DFT results

Crystal & System & Functional & Remark & Ground-state intrinsic atomic orbital (IAO) charge on the silicon atom [e] \\
\hline
Si(001)–HfO$_{2}$ interface & Si atom (bonded to 1 O at 1.74 Å and 2 Si at 2.42 to 2.43 Å; 0.0 Å from the defect's centre; 0.1 Å into the Si from the interface) at a Si dangling bond (backed by two Si and one O) (charge -1; 0.1 Å into the Si from the interface) in a stack & HSE06 & one small model of the interface & 0.19 \\
o-Hf$_{0.5}$Zr$_{0.5}$O$_{2}$(100) on a-SiO$_{2}$ & Si atom (bonded to 3 O at 1.61 to 1.62 Å and 1 Si at 2.33 Å; 1.2 Å from the defect's centre; 5.7 Å into the amorphous SiO2 from the interface) at an O vacancy (charge 0; 5.8 Å into the amorphous SiO2 from the interface) in a stack & HSE06 & one small model of the interface; the alloy is an ordered stand-in & 1.43 \\
SiO2 on Si(001) (model 3) & Si atom (bonded to 2 O at 1.67 Å, 1 B at 1.95 Å and 1 Si at 2.39 Å; bonded to the added B; 0.4 Å into the amorphous SiO2 from the interface) at a Si dangling bond (backed by three Si, a centre of the Pb family) with B in place of the Si (charge -1; spin moment 1 μB; 1.1 Å into the Si from the interface) in a stack & HSE06 & one small model of the interface & 1.18 \\
Hf$_{0.5}$Zr$_{0.5}$O$_{2}$/SiO$_{2}$ bilayer on (001) silicon & Si atom (bonded to 3 O at 1.62 to 1.63 Å and 1 Si at 2.35 Å; 2.1 Å from the defect's centre; 0.8 Å into the amorphous SiO2 from the SiO2/Hf0.5Zr0.5O2 interface nearest the channel's lower face) at an O vacancy (charge 0; 0.8 Å into the amorphous SiO2 from the SiO2/Hf0.5Zr0.5O2 interface nearest the channel's lower face) in a stack & HSE06 & one small model of the interface; atoms move off their sites & 1.36 \\
Si4O5N2 on Si(001) & Si atom (bonded to 1 O at 1.61 Å, 2 N at 1.74 to 1.76 Å and 1 Cl at 2.04 Å; bonded to the added Cl; 1.8 Å into the amorphous Si4O5N2 from the interface) at a Si dangling bond (backed by two N and one O) with added Cl (charge 0; 2.3 Å into the amorphous Si4O5N2 from the interface) in a stack & HSE06 & one small model of the interface & 1.49 \\
GaN capped with SiO$_{2}$ on its polar surfaces & Si atom (bonded to 3 O at 1.55 to 1.56 Å; 2.1 Å from the defect's centre; 5.4 Å into the amorphous SiO2 from the interface at the N face (000-1) of GaN) at an O vacancy (charge +2; 4.1 Å into the amorphous SiO2 from the interface at the N face (000-1) of GaN) in a stack & HSE06 & one small model of the interface & 1.88 \\
nitrided SiO$_{2}$ film on the polar 4H-SiC surfaces & Si atom (bonded to 3 O at 1.65 to 1.66 Å and 1 Si at 2.58 Å; 1.6 Å from the defect's centre; 5.2 Å into the amorphous SiO2 from the interface at the Si face (0001) of 4H-SiC) at an O vacancy (charge 0; 3.9 Å into the amorphous SiO2 from the interface at the Si face (0001) of 4H-SiC) in a stack & HSE06 & one small model of the interface & 1.44 \\
coherent Si$_{0.5}$Ge$_{0.5}$/Si(001) heterostructure with Si$_{0.5}$Ge$_{0.5}$ strained to the substrate & Si atom (bonded to 2 Si at 2.41 to 2.47 Å and 1 Ge at 2.58 Å; 1.7 Å from the defect's centre; 0.5 Å into the Si from the interface) at a Si vacancy (charge -2; 0.7 Å into the Si0.5Ge0.5 from the interface) in a stack & HSE06 & one small model of the interface & 0.10 \\
a-HfO$_{2}$/a-InGa$_{3}$Zn$_{2}$O$_{8}$ stack & added Si atom (bonded to 4 O at 1.62 to 1.66 Å; 3.0 Å into the amorphous InGa3Zn2O8 from the interface) at Si on Ga's site with added H (charge +2; 1.8 Å into the amorphous InGa3Zn2O8 from the interface) in a stack & HSE06 & one small model of the interface; includes a wider rearrangement of the stack & 1.71 \\
nitrided SiO$_{2}$/Si$_{0.75}$Ge$_{0.25}$(110) (strained to Si) & Si atom (bonded to 2 Si at 2.32 to 2.34 Å and 1 Ge at 2.38 Å; 0.0 Å from the defect's centre; 1.0 Å into the Si0.75Ge0.25 from the interface) at a Si dangling bond (backed by two Si and one Ge) (charge 0; spin moment 1 μB; 1.0 Å into the Si0.75Ge0.25 from the interface) in a stack & HSE06 & one small model of the interface & -0.06 \\